Q: What does r2SCAN give for Mg impurity at the bcc-Mo Σ11(113)[1$\bar{1}$0] STGB (substituting for Mo 2.7 Å from the boundary plane, one solute atom per 0.99 nm²) (remark: this method missed its lab check)?
A: The E$_{seg}$ relative to a substitutional site in bulk Mo (negative if bound) is -0.20 eV.